DFT results

Within HSE06, Cd2Hg6S5Se3 (P3m1) is found to have a calculated direct band gap of 0.281 eV.
C9H6FNO3Se (P-1, No. 2) was studied in HSE12s, where its calculated direct band gap equals 3.889 eV.
Ag4WO5 (I4/m) (+1% biaxial strain in the (001) plane) was studied in HSE06, where its calculated direct band gap equals 0.903 eV.
Within HSE06, Br6CdGe2 (C2/m, No. 12) (cell parameters taken from PbGe2Br6) is found to have a calculated direct band gap of 3.481 eV, a harmonic average of the effective mass of holes over crystal directions of 1.167 m₀ and a median optical excitation energy of 6.117 eV.
C7H5As (Pc, No. 7) was studied in HSE06+D3, where its calculated direct band gap equals 3.737 eV.
C28H14Cl2N4 (P-1) (+2.25% biaxial strain in the (001) plane) was studied in HSE06+D3(BJ) (remark: doubtful: the k-mesh, or the interpolation on it, may be too coarse), where its calculated direct band gap equals 0.234 eV.
cubic potassium niobium oxide was studied in HSE12, where its calculated direct band gap equals 3.952 eV.
Ag3F7Hf (Cm, No. 8) was studied in PBEsol, where its calculated direct band gap equals 1.436 eV.
SnPt2S4Se2 (P3m1) (-0.75% biaxial strain in the (0001) plane) was studied in LDA, where its calculated direct band gap equals 0.981 eV.
CdMg2Te4Zn (I-42m, No. 121) (-1% isotropic strain within the (001) plane) was studied in HSE06, where its calculated direct band gap equals 2.424 eV, its E(ε) − E(0) equals 1.157 meV/atom and its mean in-plane stress (negative in compression) equals -0.465 GPa.
Within QSGW, LiAuCl2 (R-3m) is found to have a calculated direct band gap of 6.795 eV.
As4Ba3Cu2Mg2 (P-3m1, No. 164) (ε_[11-20] = -1%, uniaxial) was studied in PBEsol+D3 (remark: doubtful: the gap is so narrow that the bands may be crossed or inverted), where its calculated direct band gap equals 0.366 eV.
Within LDA, CsGeO6I (P312) is found to have a calculated direct band gap of 2.413 eV.
Within PBEsol, Br6In2KSc (R3, No. 146) (6 GPa) is found to have a calculated direct band gap of 2.295 eV.
Within PBEsol, MgZnZr2P4O16 (C2/m) is found to have a calculated direct band gap of 3.614 eV.
Within TASK, Al2AsGa4Sb5 (C2, No. 5) is found to have a calculated direct band gap of 1.356 eV.
Within GW (G0W0 from r2SCAN), Cd6O8Sn (Fm-3m, No. 225) (2 GPa) is found to have a calculated direct band gap of 1.112 eV.
C2N2S (Pbca) (+3% biaxial strain in the (100) plane, other dimensions held) was studied in r2SCAN+D3(BJ), where its calculated direct band gap equals 4.105 eV.
Cs2LiYI6 (Fm-3m) (+2% uniaxial strain along [110]) was studied in B1WC, where its calculated direct band gap equals 3.980 eV, its E(ε) − E(0) equals 0.939 meV/atom and its uniaxial stress (+ tensile, − compressive) equals 0.399 GPa.
Al4As3GaP2 (I-4m2, No. 119) was studied in DSH, where its calculated direct band gap equals 2.494 eV.
Li5PS4Cl2 (Amm2) (-1.5% uniaxial strain along [010]) was studied in r2SCAN, where its calculated direct band gap equals 3.042 eV.
Within HSE06, Cs3F3MoO3 (R3, No. 146) is found to have a calculated direct band gap of 5.675 eV.
Ba2GeO6Ti (P4/mmm, No. 123) (cell parameters taken from Ba2ZrGeO6) was studied in HSE06, where its calculated direct band gap equals 3.366 eV and its median optical excitation energy equals 9.130 eV.
Bi3Li4SbSr4 (I4mm, No. 107) (ε_[100] = +1.5%, uniaxial) was studied in evGW0@r2SCAN, where its calculated direct band gap equals 1.398 eV.